Computed values

crystal; case; method; result
first intermediate in the aqueous cleavage of the Si-N bond of Si(NH2)3-N(CH3)SiH3 (a cluster model of SiCN) by water; "3 further explicit waters, in pure water, associative path; at this point: adduct"; ωB97M-V/SMD//B3LYP-D4; "Wiberg bond index of the Si–N bond to the leaving group 0.72; central Si atomic charge (IAO) 1.71 e; IAO atomic charge on the departing N atom -1.02 e; bond order (Wiberg) of the new Si–O linkage 0.57"
first saddle point on the reaction path for Si–N bond breaking by water with H₃PO₄ assistance in the water-solvated SiN_x model cluster Si(NH₂)F₂-NH₂; "3 further explicit waters, etchant at 1 mol/L, associative path; at this point: Si-O forms and H transfer"; ωB97M-V/SMD//B3LYP-D4; "Wiberg bond index of the Si–N bond to the leaving group 0.67; central Si atomic charge (IAO) 2.00 e; IAO atomic charge on the departing N atom -0.92 e"
the sixth intermediate in the aqueous cleavage of the Si-N bond of SiF3-NHSiH3 (a cluster model of silicon nitride) by water (helped by H2PO4⁻); "3 further explicit waters, etchant at 1 mol/L, associative path; at this point: adduct"; ωB97M-V/SMD//B3LYP-D4; "Wiberg bond index of the Si–N bond to the leaving group 0.43; central Si atomic charge (IAO) 1.93 e; IAO atomic charge on the departing N atom -0.93 e"
the first transition state in the aqueous cleavage of the Si-N bond of Si(NHSiH3)3-NH2 (a cluster model of silicon nitride) by water (helped by F⁻); "3 further explicit waters, etchant at 1 mol/L, associative path; at this point: Si-O forms"; ωB97M-V/SMD//B3LYP-D4; "Wiberg bond index of the Si–N bond to the leaving group 0.57; central Si atomic charge (IAO) 1.74 e; IAO atomic charge on the departing N atom -0.79 e; WBI(Si–O, forming) 0.13"
fourth transition state in the aqueous cleavage of the Si-N bond of Si(NH2)2F-NHSiH3 (a cluster model of silicon nitride) by F⁻; "3 further explicit waters, etchant at 1 mol/L, associative path; at this point: H transfer"; ωB97M-V/SMD//B3LYP-D4; "Wiberg bond index of the Si–N bond to the leaving group 0.48; central Si atomic charge (IAO) 1.82 e; IAO atomic charge on the departing N atom -1.04 e"
the intermediate in the aqueous cleavage of the Si-N bond of Si(NH2)3-NH2 (a cluster model of silicon nitride) by water (helped by NH4⁺); "3 further explicit waters, etchant at 1 mol/L, associative path; at this point: adduct"; ωB97M-V/SMD//B3LYP-D4; "Wiberg bond index of the Si–N bond to the leaving group 0.37; central Si atomic charge (IAO) 1.73 e; IAO atomic charge on the departing N atom -0.77 e; bond order (Wiberg) of the new Si–O linkage 0.57"
second intermediate (IM2) in the aqueous-phase, H₃PO₄-promoted hydrolysis of the Si-N bond of silicon nitride modeled as the cluster Si(OH)₃-N(SiH₃)₂; "3 further explicit waters, etchant at 1 mol/L, associative path; at this point: adduct"; ωB97M-V/SMD//B3LYP-D4; "Wiberg bond index of the Si–N bond to the leaving group 0.34; central Si atomic charge (IAO) 1.85 e; IAO atomic charge on the departing N atom -1.10 e"
the first transition state in the aqueous cleavage of the Si-N bond of Si(CH3)(NH2)2-NHSiH3 (a cluster model of SiCN) by H3PO4; "3 further explicit waters, etchant at 1 mol/L, associative path; at this point: Si-O forms"; ωB97M-V/SMD//B3LYP-D4; "Wiberg bond index of the Si–N bond to the leaving group 0.81; central Si atomic charge (IAO) 1.65 e; IAO atomic charge on the departing N atom -1.16 e; WBI(Si–O, forming) 0.28"
third transition state in the aqueous cleavage of the Si-N bond of SiF2-NH in the ring SiF2NH(SiH2NH)2 (a cluster model of silicon nitride) by HF; "3 further explicit waters, etchant at 1 mol/L, associative path; at this point: Si-O forms"; ωB97M-V/SMD//B3LYP-D4; "Wiberg bond index of the Si–N bond to the leaving group 0.50; central Si atomic charge (IAO) 1.94 e; IAO atomic charge on the departing N atom -0.94 e; WBI(Si–O, forming) 0.05"
third intermediate in the aqueous cleavage of the Si-N bond of Si(NH2)2F-NHSiH3 (a cluster model of silicon nitride) by HF with acetic acid; "3 further explicit waters, etchant at 1 mol/L, its parts already together, associative path; at this point: adduct"; ωB97M-V/SMD//B3LYP-D4; "Wiberg bond index of the Si–N bond to the leaving group 0.67; central Si atomic charge (IAO) 1.85 e; IAO atomic charge on the departing N atom -1.20 e; bond order (Wiberg) of the new Si–O linkage 0.44"
the first intermediate in the aqueous cleavage of the Si-N bond of Si(NHSiH3)3-NH2 (a cluster model of silicon nitride) by OH⁻ with N(CH3)4⁺; "3 further explicit waters, etchant at 1 mol/L, its parts already together, associative path; at this point: adduct"; ωB97M-V/SMD//B3LYP-D4; "Wiberg bond index of the Si–N bond to the leaving group 0.69; central Si atomic charge (IAO) 1.68 e; IAO atomic charge on the departing N atom -0.98 e; bond order (Wiberg) of the new Si–O linkage 0.47"
fourth intermediate in the aqueous cleavage of the Si-N bond of Si(CH3)(NH2)2-NHSiH3 (a cluster model of SiCN) by H3PO4; "3 further explicit waters, etchant at 1 mol/L, associative path; at this point: adduct"; ωB97M-V/SMD//B3LYP-D4; "Wiberg bond index of the Si–N bond to the leaving group 0.41; central Si atomic charge (IAO) 1.67 e; IAO atomic charge on the departing N atom -0.93 e; bond order (Wiberg) of the new Si–O linkage 0.65"